DFT results

a-HfO2 slab with 6.7 surface OH per nm², inhibitor layer of benzoic acid (bound by PhCOOH + OH* → C7H5O2* + H2O), 1.19 nm² supercell; rev-vdW-DF2//r2SCAN+rVV10 (remark: r2SCAN+rVV10 missed its lab check on layers' densities and losses; one patch of a glass that a learned potential made); maximum coverage before sites run out or added molecules gain over 1.0 eV less than the first: 5.0 molecules per nm²
amorphous SiO2 with 4.1 OH per nm², reaction O-[C3H9Si]* + Co(iPr-amd)2 → O-Co(iPr-amd)* + [C3H9Si]iPr-amd (Co(iPr-amd)2 = bis(N,N'-diisopropylacetamidinato)cobalt) at a full inhibitor layer of (dimethylamino)trimethylsilane (bound by SiMe3(NMe2) + H* → SiC3H9* + C2H7N; 2.8 per nm²), less one molecule per cell,, 1.45 nm² cell, gas at 10 Pa; transition-state theory on r2SCAN+rVV10 (remark: not checked against measurements; a higher saddle may lie on the way; an unconfirmed saddle; one patch of a glass that a learned potential made; the slab has a lower form; with estimated vibrations); log10 of the prefactor of the reaction from the adsorbed state in s⁻¹ at 250 °C: 11.0; log10 of the surface reaction rate constant relative to the adsorbed state, k in s⁻¹, T = 250 °C: -20.7
pristine TiN(100), reaction [C4H10N]* + MoCl5 → Cl* + [C4H10N]MoCl4* at a full inhibitor layer of butylamine (bound by BuNH2 → C4H10N* + ½ H2; 5.6 per nm²), less one molecule per cell,, 1.78 nm² supercell; optB88-vdW//r2SCAN+rVV10 (remark: not checked against measurements; in the adsorbed product the ligand only bridges to the surface); ΔE_rxn (separated reactants → adsorbed products): -2.56 eV
bare Ru(0001), hydridodimethylaluminium adsorbed, 1.01 nm² cell; optB88-vdW//r2SCAN+rVV10 (remark: not checked against measurements); E_ads of the molecule (negative = bound): -2.35 eV
clean W(110) surface, reaction MoF6 → MoF5* + F* at a full inhibitor layer of butanal (bound by butanal → C4H7O* + ½ H2; 4.0 per nm²), less one molecule per cell,, 1.48 nm² supercell; r2SCAN+rVV10 (remark: not checked against measurements); transition-state level, with the zero of energy at the separated reactants: -3.47 eV; E_TS − E_IS, with the adsorbed state as initial state (IS): 0.01 eV; E_TS(inhibited) − E_TS(uninhibited), each at its best site: -0.23 eV; ΔE_rxn (separated reactants → adsorbed products): -3.58 eV
bare Cu(111), reaction CoCp(CO)2 → Co(C5H5)(CO)* + CO* (CoCp(CO)2 = dicarbonyl(cyclopentadienyl)cobalt), 0.88 nm² cell; r2SCAN+rVV10 (remark: a structure isn't fully relaxed); transition-state Bader charge of the reacting Cu atom: 0.15 e; transition-state Bader charge of the reacting Co atom: 0.56 e; transition-state Bader charge of the reacting C atom: 0.79 e